First-principles data

1. amorphous Si3N4 with 4.3 NH2 and 4.3 NH per nm², tricarbonyl(trimethylenemethane)ruthenium adsorbed on a full inhibitor layer of dichlorodimethylsilane (bound by SiMe2Cl2 + H* → SiC2H6Cl* + HCl; 2.6 per nm²), 1.16 nm² cell: r²SCAN+rVV10 (remark: one patch of a glass that a learned potential made; the slab has a lower form) nearest-neighbor distance from the molecule's H to inhibitor Cl 2.72 Å, height of the precursor's Ru relative to the undisturbed layer's topmost non-H atom 2.4 Å, net molecular charge in the adsorbed state (Bader partitioning) -0.01 e
2. clean Cu(111), (cyclopentadienyl)tris(dimethylamido)hafnium adsorbed on a full inhibitor layer of trichloro(propyl)silane (bound by Si(nPr)Cl3 → SiC3H7Cl2* + Cl*; 2.0 per nm²), surface cell area 1.48 nm²: r²SCAN+rVV10 nearest-neighbor distance from the molecule's H to inhibitor Cl 2.86 Å, height of the precursor's Hf relative to the undisturbed layer's topmost non-H atom 2.4 Å, net molecular charge in the adsorbed state (Bader partitioning) 0.05 e